Q: What does hybrid DFT (HSE06) give for In3Al3P2As4 (P3m1)?
A: The bulk elastic modulus is 70 GPa.

Q: What does PET-MAD-S 1.6 (machine-learned potential) give for AlAs₇In₆ (I-4m2, No. 119)?
A: The bulk elastic modulus is 57 GPa.

Task: estimate the rVV10 result for ordered Sn₀.₅Si₀.₅S₀.₅Se₁.₅ (P3m1, No. 156).
Answer: bulk elastic modulus 37 GPa

Task: estimate the DFT-PBEsol result for AgAlMg₂Se₄ (I-42m, No. 121).
Answer: bulk elastic modulus 53 GPa

Q: What does DFT-PBEsol give for ordered In₀.₂₅Al₀.₇₅P₀.₇₅Sb₀.₂₅ (Amm2, No. 38)?
A: The bulk elastic modulus is 69 GPa.

Task: estimate the PET-MAD-S 1.6 (machine-learned potential) result for Ag₂AlCu₂ (I4/mmm, No. 139).
Answer: bulk elastic modulus 107 GPa

Task: estimate the MACE-MPA-0 (machine-learned potential) result for Ba₃O₆Rh (C2/m, No. 12) (remark: not the ground state).
Answer: bulk elastic modulus 72 GPa

Task: estimate the LDA+U result for CsNaCdS2 (I-4m2).
Answer: bulk elastic modulus 29 GPa

Task: estimate the DFT-PBEsol result for CuTiZr (Imma, No. 74).
Answer: bulk elastic modulus 122 GPa

Q: What does PET-OMat-S (machine-learned potential) give for Ca₆O₈Zr (Fm-3m, No. 225)?
A: The bulk elastic modulus is 94 GPa.

Q: What does DFT-PBEsol give for CCu₂NV₄ (P-3m1, No. 164)?
A: The bulk elastic modulus is 198 GPa.

Task: estimate the DFT-PBEsol result for Al₃Ge₂RhZr₃ (P-62m, No. 189).
Answer: bulk elastic modulus 139 GPa

Q: What does DFT-PBEsol give for O₆Sc₂SnSr (R3, No. 146)?
A: The bulk elastic modulus is 148 GPa.

Task: estimate the rVV10 result for GeO₆Sc₂Zn (P-3m1, No. 164).
Answer: bulk elastic modulus 104 GPa

Task: estimate the GFN1-xTB (tight binding) result for AsB₅N₄ (I-4, No. 82).
Answer: bulk elastic modulus 297 GPa

Q: What does PET-OMat-S (machine-learned potential) give for Ga6N5As (P31m)?
A: The bulk elastic modulus is 136 GPa.

Task: estimate the SevenNet-0 (machine-learned potential) result for Mo₃N₂ (R-3m, No. 166).
Answer: bulk elastic modulus 340 GPa

Task: estimate the PET-OMAD-S (machine-learned potential) result for Ag₂Pd₅Pt (P2/m, No. 10).
Answer: bulk elastic modulus 174 GPa

Task: estimate the DFT-PBEsol result for Mg3InN3 (P4/mmm).
Answer: bulk elastic modulus 106 GPa

Task: estimate the PET-OMat-S (machine-learned potential) result for Al₂HfTa (P4/mmm, No. 123).
Answer: bulk elastic modulus 132 GPa

Q: What does DFT-PBEsol give for AlGa₅InP₇ (R3m, No. 160)?
A: The bulk elastic modulus is 82 GPa.

Q: What does PET-MAD-S 1.6 (machine-learned potential) give for MgS₂TeZn₂ (Imm2, No. 44)?
A: The bulk elastic modulus is 58 GPa.

Task: estimate the vdW-DF2 result for Rb2YScSe2S2 (P2/m).
Answer: bulk elastic modulus 40 GPa

Q: What does MACE-MPA-0 (machine-learned potential) give for Ba₂In₂O₅ (P4/mmm, No. 123)?
A: The bulk elastic modulus is 94 GPa.

Q: What does PET-OMat-S (machine-learned potential) give for AlB₃N₃P (Cm, No. 8)?
A: The bulk elastic modulus is 160 GPa.

Task: estimate the MACE-MPA-0 (machine-learned potential) result for MgMn₄Zr (F-43m, No. 216).
Answer: bulk elastic modulus 141 GPa

Task: estimate the hybrid DFT (HSE06) result for Cu₃P₂Y (P-3m1, No. 164).
Answer: bulk elastic modulus 114 GPa

Q: What does DFT-PBEsol give for AlHfPtRh (I-4m2, No. 119)?
A: The bulk elastic modulus is 205 GPa.

Task: estimate the PET-OMat-S (machine-learned potential) result for ordered SrAgP₀.₅As₀.₅ (P-6m2, No. 187).
Answer: bulk elastic modulus 53 GPa

Task: estimate the PET-MAD-S 1.6 (machine-learned potential) result for InLiP (P-3m1, No. 164).
Answer: bulk elastic modulus 51 GPa

Task: estimate the DFT-PBEsol result for Ag₃In₂Ni (P2/m, No. 10).
Answer: bulk elastic modulus 108 GPa

Q: What does DFT-PBEsol give for Al₈CoCr₂Fe (I4/mmm, No. 139) (remark: not the ground state)?
A: The bulk elastic modulus is 138 GPa.